Simulation summary

At the r²SCAN+rVV10 level, monoclinic NO₃Br (P2₁) shows a ρ of 2.84 g/cm3, a formation energy ΔE_cp relative to the most competing phases of 69 meV/atom and a cohesive energy per atom of 3.05 eV atom⁻¹. At the DFT (r2SCAN) level, trigonal Be₇SiN₆ (P31m) shows a ρ of 2.87 g/cm3, a formation energy ΔE_cp relative to the most competing phases of 36 meV/atom and a cohesive energy per atom of 5.52 eV atom⁻¹. At the r²SCAN+rVV10 level, mixed-valence perovskite AuCsBr₃ shows a ρ of 5.69 g/cm3, a formation energy ΔE_cp relative to the most competing phases of -47 meV/atom and a cohesive energy per atom of 2.83 eV atom⁻¹. According to DFT (r2SCAN), cubic CuRuLiSi (F4̄3m) has a ρ of 7.16 g/cm3, a formation energy ΔE_cp relative to the most competing phases of 78 meV/atom, a cohesive energy per atom of 4.43 eV atom⁻¹ and a DOS(E_F) of 0.36 per eV per atom. At the DFT (r2SCAN) level, hexagonal Sn₂Hf₆B (P6̄2m) shows a ρ of 12.27 g/cm3, a formation energy ΔE_cp relative to the most competing phases of -4 meV/atom, a cohesive energy per atom of 6.15 eV atom⁻¹ and a DOS(E_F) of 0.42 per eV per atom. At the r²SCAN+rVV10 level, RbI3Cl2 (P21/m) shows a ρ of 3.95 g/cm3 and a cohesive energy per atom of 2.16 eV atom⁻¹. According to DFT (PBEsol), trigonal NiNaSb₂ (P3̄m1) has a ρ of 5.82 g/cm3 and a DOS(E_F) of 0.28 per eV per atom. According to r²SCAN+rVV10, tetragonal Bi₂PbK (P4/mmm) has a ρ of 8.76 g/cm3, a formation energy ΔE_cp relative to the most competing phases of 82 meV/atom, a cohesive energy per atom of 2.47 eV atom⁻¹ and a DOS(E_F) of 0.45 per eV per atom. According to r²SCAN+rVV10, Sr2Sb2O2Se3 (C2/c) has a ρ of 5.34 g/cm3, a formation energy ΔE_cp relative to the most competing phases of -20 meV/atom and a cohesive energy per atom of 4.29 eV atom⁻¹. According to DFT (r2SCAN), monoclinic AgY₂LiS₄ (P2/m) has a ρ of 4.15 g/cm3, a formation energy ΔE_cp relative to the most competing phases of 20 meV/atom and a cohesive energy per atom of 4.88 eV atom⁻¹. At the DFT (r2SCAN) level, cubic TiCu₄Se₄ (P4̄3m) shows a ρ of 5.80 g/cm3, a formation energy ΔE_cp relative to the most competing phases of 6 meV/atom and a cohesive energy per atom of 3.95 eV atom⁻¹. At the DFT (r2SCAN) level, Rb2BaCeO4 (C2/m) shows a ρ of 5.33 g/cm3, a formation energy ΔE_cp relative to the most competing phases of -13 meV/atom and a cohesive energy per atom of 4.98 eV atom⁻¹.